First-principles data

Formula	Symmetry	System	Method	Remark	Result
Sr2Zr3O8	C2/m	Cl dopant on an O site, Wyckoff site 4i, x = 0.4, y = 0, z = 0.55	r2SCAN with HSE06 band edges	further charges may be stable	number of unpaired electrons per defect of charge +1 0.00; number of unpaired electrons per defect of charge 0 1
Rb6InP3S14	C2/c	N on S's site, site 8f at 0.13 0.39 0.24	r2SCAN+rVV10 with HSE06 band edges	-	number of unpaired electrons per defect of charge +1 0.00; number of unpaired electrons per defect of charge 0 1; number of unpaired electrons per defect of charge -1 0.00
Rb2SrThS4	P2/m	S vacancy, site 2m at 0.26 0 0.7	r2SCAN+rVV10 with HSE06 band edges	further charges may be stable	number of unpaired electrons per defect of charge +2 0.00; number of unpaired electrons per defect of charge +1 1; number of unpaired electrons per defect of charge 0 0.00
silver zinc phosphate	P2_1/c	Zn on the Ag site	r2SCAN with HSE06 band edges	further charges may be stable	number of unpaired electrons per defect of charge +1 0.00; number of unpaired electrons per defect of charge 0 1
antiperovskite Mg3BiN	-	O dopant on a Bi site	r2SCAN with HSE06 band edges	-	number of unpaired electrons per defect of charge +1 0.00; number of unpaired electrons per defect of charge 0 1
GaAl7N8	Cm	Mg dopant on a Ga site	r2SCAN with HSE06 band edges	further charges may be stable	number of unpaired electrons per defect of charge 0 1; number of unpaired electrons per defect of charge -1 0.00
alpha-molybdic oxide	-	interstitial O	r2SCAN+rVV10 with HSE06 band edges	-	number of unpaired electrons per defect of charge +2 0.00; number of unpaired electrons per defect of charge +1 1; number of unpaired electrons per defect of charge 0 0.00; number of unpaired electrons per defect of charge -2 0.00
Sr3Al3Ge2SbO14	P321	La dopant on a Sr site	r2SCAN with HSE06 band edges	-	number of unpaired electrons per defect of charge +1 0.00; number of unpaired electrons per defect of charge 0 1; number of unpaired electrons per defect of charge -1 0.00